Simulation summary

1. RbTlUO4 (space group I4mm): r2SCAN meta-GGA electron DOS mass m_de 37 mₑ, effective density of states in the conduction band at 300 K 5.6e+21 cm^-3, energy offset of the second conduction band from the first 0.07 eV, hole effective mass m_h* 2.7 mₑ, valence-band density-of-states effective mass 3.2 mₑ, effective valence band density of states (300 K) 1.4e+20 cm^-3
2. NaBaHgAs (space group F-43m): r2SCAN+rVV10 electron DOS mass m_de 1.3 mₑ, effective density of states in the conduction band at 300 K 3.5e+19 cm^-3, energy offset of the second conduction band from the first 1.59 eV, hole effective mass m_h* 0.66 mₑ, valence-band density-of-states effective mass 3.6 mₑ, effective valence band density of states (300 K) 1.7e+20 cm^-3
3. La₉AlGe₃S₂₁ (space group No. 146): r2SCAN meta-GGA electron DOS mass m_de 1.7 mₑ, effective density of states in the conduction band at 300 K 5.3e+19 cm^-3, energy offset of the second conduction band from the first 0.07 eV, hole effective mass m_h* 2.0 mₑ, valence-band density-of-states effective mass 2.0 mₑ, effective valence band density of states (300 K) 7e+19 cm^-3
4. Pb2OClF (space group Cmme): r2SCAN meta-GGA electron DOS mass m_de 0.38 mₑ, effective density of states in the conduction band at 300 K 5.9e+18 cm^-3, energy offset of the second conduction band from the first 0.77 eV, hole effective mass m_h* 2.1 mₑ, valence-band density-of-states effective mass 5.2 mₑ, effective valence band density of states (300 K) 3e+20 cm^-3
5. Li₃V(HPO₄)(PO₄)(OH) (space group No. 12): r2SCAN+U electron DOS mass m_de 16 mₑ, effective density of states in the conduction band at 300 K 1.7e+21 cm^-3, CB1–CB2 separation within the CBM spin channel 0.00 eV, exchange splitting between the conduction band minima of the two spin channels 1.26 eV, hole effective mass m_h* 19 mₑ, valence-band density-of-states effective mass 13 mₑ
6. Rb₃Er₃PaS₈ (space group No. 166): r2SCAN+rVV10 electron DOS mass m_de 0.72 mₑ, effective density of states in the conduction band at 300 K 1.5e+19 cm^-3, CB1–CB2 separation within the CBM spin channel 0.16 eV, valence-band density-of-states effective mass 15 mₑ, effective valence band density of states (300 K) 1.5e+21 cm^-3, energy offset ΔE to the next same-spin valence band 2.23 eV
7. CdInAlCl₆ (space group No. 149): r2SCAN+rVV10 electron DOS mass m_de 0.67 mₑ, effective density of states in the conduction band at 300 K 1.4e+19 cm^-3, energy offset of the second conduction band from the first 0.62 eV, hole effective mass m_h* 0.79 mₑ, valence-band density-of-states effective mass 1.3 mₑ, effective valence band density of states (300 K) 3.6e+19 cm^-3
8. C₁₀H₁₂F₆FeN₄O₆S₂ (space group No. 2): r2SCAN+rVV10 electron DOS mass m_de 14 mₑ, effective density of states in the conduction band at 300 K 1.4e+21 cm^-3, CB1–CB2 separation within the CBM spin channel 0.02 eV, exchange splitting between the conduction band minima of the two spin channels 2.09 eV, valence-band density-of-states effective mass 13 mₑ, effective valence band density of states (300 K) 1.2e+21 cm^-3
9. Rb₃Nb₂Br₉ (space group No. 194): r2SCAN+rVV10 electron DOS mass m_de 9.0 mₑ, effective density of states in the conduction band at 300 K 6.8e+20 cm^-3, CB1–CB2 separation within the CBM spin channel 0.00 eV, hole effective mass m_h* 3.2 mₑ, valence-band density-of-states effective mass 4.7 mₑ, effective valence band density of states (300 K) 2.6e+20 cm^-3
10. Ba₂LaAlS₅ (space group No. 36): r2SCAN+rVV10 electron DOS mass m_de 0.62 mₑ, effective density of states in the conduction band at 300 K 1.2e+19 cm^-3, energy offset of the second conduction band from the first 0.19 eV, hole effective mass m_h* 1.3 mₑ, valence-band density-of-states effective mass 2.2 mₑ, effective valence band density of states (300 K) 8.4e+19 cm^-3
11. AuV₂O₆ (space group No. 72): r2SCAN+U electron DOS mass m_de 9.3 mₑ, effective density of states in the conduction band at 300 K 7.1e+20 cm^-3, CB1–CB2 separation within the CBM spin channel 0.42 eV, hole effective mass m_h* 5.6 mₑ, valence-band density-of-states effective mass 9.2 mₑ, effective valence band density of states (300 K) 7e+20 cm^-3
12. SrB₂Cl₈ (space group No. 15): r2SCAN+rVV10 electron DOS mass m_de 3.9 mₑ, effective density of states in the conduction band at 300 K 1.9e+20 cm^-3, energy offset of the second conduction band from the first 0.00 eV, hole effective mass m_h* 20 mₑ, valence-band density-of-states effective mass 18 mₑ, effective valence band density of states (300 K) 2e+21 cm^-3